Within r2SCAN on r2SCAN+rVV10 geometries, one He atom in amorphous HfAl2O5 network (at the minimum-energy site of one simulation cell, centre 2.28 Å from the closest atom of the guest-free glass, closest contact He···O = 2.36 Å) (remark: not checked against measurements; a learned potential made the glass) is found to have an incorporation energy E_inc (free-gas reference, negative means bound) of 0.35 eV.
One H2 molecule in amorphous Si4O5N2 network (at the minimum-energy site of one simulation cell, centre 2.85 Å from the closest atom of the guest-free glass, closest contact H···O = 2.72 Å) was studied in r2SCAN on r2SCAN+rVV10 geometries (remark: not checked against measurements; a learned potential made the glass), where its incorporation energy E_inc (free-gas reference, negative means bound) equals -0.02 eV.
Cobalt at the nitrogen position (CoN) in molybdenum mononitride (MoN) [Pnma, No. 62] was studied in PBEsol on r2SCAN geometries (remark: not checked against measurements; the perfect host can distort, which makes this less sure), where its E_sol(Co) vs. bulk Co and N2 equals 4.29 eV.
Within optB86b-vdW on r2SCAN geometries, Co on Ta's site in Ta4N5 [I4/m] (rich limits set by the pure elements or spontaneous vacancies, ignoring other compounds) (remark: not checked against measurements) is found to have a Co impurity formation energy in the Ta-rich limit, referenced to bulk Co of 3.31 eV and a Co impurity formation energy in the N-rich limit, referenced to bulk Co of 0.76 eV.